Task: estimate the rev-vdW-DF2//r2SCAN+rVV10 result for the reaction O-[C3H9Si]* + Mo(NMe2)4 → O-Mo(NMe2)3* + [C3H9Si]NMe2 (Mo(NMe2)4 = tetrakis(dimethylamido)molybdenum) at a full inhibitor layer of (dimethylamino)trimethylsilane (bound by SiMe3(NMe2) + H* → SiC3H9* + C2H7N; 2.8 per nm²) on amorphous SiO2 with 4.1 OH per nm² (1.45 nm² cell) (remark: not checked against measurements; its electronic state is in doubt; one patch of a glass that a learned potential made; the slab has a lower form).
Answer: ΔE$_{rxn}$ (separated reactants → adsorbed products) 1.52 eV

Task: estimate the r2SCAN + Boltzmann transport with a constant mean free path result for RbGa$_{7}$ (R$\bar{3}$m) (cell and coordinates from the r²SCAN meta-GGA) (remark: this method missed its lab check; so anisotropic that a polycrystal's value can lie far from the mean).
Answer: Hall carrier density at 295 K from the absolute value of the average Hall coefficient 0.114 ×10²² cm⁻³ and μ$_{H}$/λ at 295 K (mean free path λ in nm) 11.1 cm²/(V s)

Q: What does optB88-vdW//rev-vdW-DF2 give for NHN(ads) → N$_{2}$(ads) + H(ads) on the Ru(10$\bar{1}$5) surface (remark: not checked against measurements)?
A: The surface reaction energy ΔE, each adsorbate in its own cell is -0.22 eV.

Task: estimate the r2SCAN on r2SCAN+rVV10 geometries result for intact adsorbed RuO4 on adsorbate-free Cu (111) facet (at a coverage of 1.14/nm²).
Answer: work function after adsorption 5.48 eV

Q: What does HSE06 hybrid DFT give for wurtzite AlN with Ga on 16.7% of the cation sites and Lu on 16.7% of the cation sites (stress-free, one quasi-random Al32Ga8Lu8N48 cell, single domain) (remark: the same calculation in r2SCAN+rVV10 missed its lab check)?
A: The d33 is 8.8 pm/V, the d31 is -3.6 pm/V, the d15 is -3.3 pm/V and the thin-film piezoelectric coefficient d33,f along c, substrate-clamped is 5.86 pm/V.

Q: What does r2SCAN with spin–orbit coupling give for LaOsSi$_{3}$ (I4mm) (cell and coordinates from the r²SCAN meta-GGA)?
A: The average carrier speed at the Fermi level is 5.71 ×10⁵ m/s.

Q: What does rev-vdW-DF2 on r2SCAN+rVV10 geometries give for the reaction B-C + NH3 → B-NH2 + H-C of one molecule with one B-C bond in amorphous SiBCN with 8% H (modelled as Si28B24N54C8H10) (lowest found in a search over such bonds) (remark: barely checked against measurements; the glass is a bond-switching model; this glass's gap and easiest reactions may be those of defects; probably about 0.2 eV too low, to judge by coupled cluster on molecules)?
A: The reaction barrier measured from the free molecule and the empty glass is 0.04 eV.

Q: What does r2SCAN ΔSCF on r2SCAN+rVV10 geometries give for a Si atom (in ClH2Si; bonded to 2 H and Cl, and to O of the surface) of reacted SiH2Cl2 (split into ClH2Si (on O) and Cl (on Mo)) on p(2×1)-O/Mo(110) (0.5 ML, threefold hollow) (at a coverage of 0.89/nm²) (remark: not checked against measurements; other products may be lower)?
A: The ΔBE(Si 2p3/2) vs. Si bonded to 2 H and 2 Cl in SiH$_{2}$Cl$_{2}$(g) after adding Φ of the adsorbate-free surface is -1.55 eV, the initial-state contribution to the Si 2p3/2 core-level shift relative to Si bonded to 2 H and 2 Cl in gas-phase SiH$_{2}$Cl$_{2}$, after adding the work function of the adsorbate-free surface is 0.44 eV and the final-state (screening) part of the Si 2p3/2 shift (relative to Si bonded to 2 H and 2 Cl in gaseous SiH2Cl2, after adding the adsorbate-free surface's work function) is -1.99 eV.

Task: estimate the r2SCAN+rVV10 result for tetragonal P42/nmc ZrO$_{2}$ with Mg substituting 3.12% of the cation sites and charge-compensating vacancies on 1.56% of the O sites (epitaxially strained to the (111) plane of the polar phase at +3% biaxial strain, in its own lowest-energy orientation, single Zr$_{31}$MgO$_{63}$ SQS) (remark: the tetragonal cell is distorted, and is tetragonal only on average).
Answer: mean Born dynamical charge of Mg 2.23 e, mean Born dynamical charge of Zr 5.33 e and mean Born dynamical charge of O -2.66 e

Q: What does HSE06 on r2SCAN geometries give for an O atom (bonded to 3 In and 1 Zn; 3.18 Å from the defect) at an O vacancy (charge +2; the missing O was bonded to 1 In and 3 Zn; nearest metals Zn at 2.0 Å, In at 2.3 Å, Zn at 2.4 Å, Zn at 2.5 Å and In at 3.6 Å) in non-crystalline In–Ga–Zn oxide with [In]:[Ga]:[Zn] = 5:1:6 (remark: such values missed their lab check; a learned potential made the glass)?
A: The ¹⁷O quadrupole coupling C_Q (eQV_zz/h) is 2.76 MHz.

Task: estimate the r2SCAN-D4//ωB97X-D3(BJ) result for gaseous WOI (name: iodooxotungsten) (remark: not checked against measurements; probably a little low, as the bonds to iodine come out too short).
Answer: vertical first electron affinity 1.50 eV

Q: What does PBE0-D3(BJ)//ωB97X-D3(BJ) give for the gas-phase dissociation TaCl5(py) → TaCl5 + pyridine (py: pyridine) (remark: not checked against measurements)?
A: The bond dissociation energy at 0 K is 1.26 eV.

Task: estimate the r2SCAN meta-GGA result for gamma-TiH (P42/mmc) (r2SCAN structure) (remark: the lattice has imaginary phonons at 295 K in one or more functionals).
Answer: average carrier speed at the Fermi level 3.38 ×10⁵ m/s

Task: estimate the TASK on r2SCAN geometries result for bulk GaAs (F-43m) in which 3.7% of the gallium sites are occupied by tin (impurity density 8.1×10²⁰ cm⁻³) (periodic dopants in the neutral charge state, lattice vectors of the r2SCAN-relaxed undoped host, spin-orbit effects omitted) (remark: not checked against measurements).
Answer: Fermi level relative to the conduction band minimum in the rigid-band model of the undoped host with the same number of electrons 0.693 eV and rigid-band density of states at the Fermi level of the undoped host at the same electron concentration 3.7e+21 per eV per cm³

Task: estimate the PBEsol on r2SCAN geometries result for an additional aluminum atom in the amorphous Y$_{2}$O$_{3}$ matrix (defect charge +1, E$_{F}$ at mid-gap, mean over cells (lowest-energy site in each)) (remark: not checked against measurements; a learned potential made the glass; charge or spin leaves the guest in some cells; the glass settled further in some cells).
Answer: solution energy relative to bulk Al -0.96 eV and formation energy with μ_Al set to the energy of an isolated Al atom -4.77 eV

Task: estimate the PBE0-D3(BJ) result for gaseous Zr(OMe)4(PH3).
Answer: molecular dipole moment 1.58 D, orbital energy of the HOMO -7.28 eV, calculated H-L gap 6.88 eV, zero-point vibrational correction 499.7 kJ mol⁻¹, molar entropy under standard conditions of pressure, 298 K 626 J/(mol K) and harmonic vibrational frequency of the most intense IR band 1209 cm-1

Q: What does rev-vdW-DF2 give for solid Ni(S2CNEt2)2 (P21/c molecular crystal with 2 formula units in the primitive unit cell) (remark: this method missed its lab check on differences between like compounds; this functional's sublimation energies depend on the pseudopotentials)?
A: The static sublimation energy without vibrational contributions is 165.5 kJ mol⁻¹, the subl. enthalpy (298 K) is 162.3 kJ mol⁻¹, the negative of the intermolecular lattice energy is 169.2 kJ mol⁻¹ and the ΔE$_{intra}$ (crystal conformation → relaxed gas-phase conformation) is -3.7 kJ mol⁻¹.

Task: estimate the B3LYP-D4/C-PCM result for the first intermediate of Si-N bond cleavage by OH⁻ in the silicon nitride cluster model Si(NHSiH$_{3}$)$_{3}$-NH$_{2}$ in aqueous solution (3 further explicit waters, etchant at 1 mol/L, associative path; at this point: adduct).
Answer: Si–N_LG distance (LG: leaving group) 1.784 Å, Si–O distance to the incoming group 1.864 Å and ∠(new ligand–central atom–leaving group) 89 °

Task: estimate the optB88-vdW//rev-vdW-DF2 result for Hf(N(CH3)2)4 adsorbed on Hf/N-terminated HfN(100) (remark: the same calculation in rev-vdW-DF2 missed its lab check on binding energies; the program warned about an electronic state).
Answer: harmonic-oscillator adsorption free energy at 10 Pa, 200 °C -1.57 eV, harmonic-oscillator adsorption free energy at 10 Pa, 300 °C -1.18 eV and harmonic-oscillator adsorption free energy at 10 Pa, 400 °C -0.80 eV

Task: estimate the PW6B95-D3(BJ)//ωB97X-D3(BJ) result for the reaction Ir(acac) + SiH$_{2}$Cl$_{2}$ → Ir(SiH$_{2}$Cl)(acac)Cl in the gas phase (acac: acetylacetonate) (remark: the same calculation in ωB97M-V missed its lab check on transition metals' reaction enthalpies).
Answer: ΔH$_{r}$(T = 298 K) -241.4 kJ mol⁻¹

Task: estimate the PBE0-D3(BJ) result for gaseous MnCp(CO)3.
Answer: shortest Mn–C bond distance between the central atom and a ligand 1.777 Å, r$_{max}$(Mn–C), central atom to ligand 2.134 Å, intrinsic atomic orbital partial charge on the central manganese 0.56 e and Bader partial charge on the Mn centre 0.95 e

Task: estimate the r2SCAN meta-GGA result for Si on Al's site in CuAl (C2/m) (the 4i Al site whose nearest neighbor is Cu at 2.43 Å, cell with β = 125°).
Answer: ΔV$_{rel}$, 240-site supercell -1.7 Å3, distance from the point-defect atom to the closest copper atom 2.38 Å, displacement of the Si defect atom from its site center 0.06 Å and Q$_{Bader}$(Si), defect atom -0.27 e

Task: estimate the LAK on r2SCAN geometries result for an O vacancy holding one H (charge 0; as H on metal; the missing O was bonded to 2 Ga and 1 Zn; nearest metals Ga at 1.7 Å, Ga at 1.8 Å, Zn at 3.1 Å, Zn at 3.4 Å and In at 3.8 Å) in underdense amorphous InGaZnO$_{4}$ of density 5.24 g/cm³ (remark: not checked against measurements; a learned potential made the glass; this form is never the stable one in HSE06).
Answer: second-moment width √M$_{2}$ of the full In, Ga and H ESR hyperfine envelope 115.4 mT, residual In, Ga and H hyperfine-induced ESR width without the dominant nucleus (SD of the full spectrum about its centre) 79.7 mT and fractional spin participation ratio in a supercell of approximately 170 atoms 0.039

Q: What does r2SCAN+rVV10 give for the reaction La* + 3 F* + 2 HCOOH(g) → La vacancy + LaF(HCOO)2(g) + 2 HF(g) at a top La atom (originally bonded to 9 F) on LaF$_{3}$(0001) slab (1.33 nm² supercell) (remark: this method missed its lab check on which materials etch)?
A: The overall reaction energy, normalized per atom removed is 6.05 eV.